Crystal, System, Method, Remark, Theoretical mean energy of the majority-spin Mn d level in the gap (above the valence band edge) [eV], Theoretical bottom of the majority-spin Mn d level in the gap (above the valence band edge) [eV], Theoretical top of the majority-spin Mn d level in the gap (above the valence band edge) [eV], Filling of the majority-spin Mn d level in the gap [%], Share on Mn of the majority-spin Mn d level in the gap [%]
GaN (space group P63mc) doped with 1.2×10²¹ cm⁻³ Mn (2.78% of the Ga sublattice), "neutral dopant in a 3m configuration, repeated periodically, cell clamped at the dopant-free r2SCAN lattice, SO coupling ignored", TASK on r²SCAN geometries, not checked against measurements; the valence band edge is ill-defined, 0.86, 0.63, 1.12, 68, 49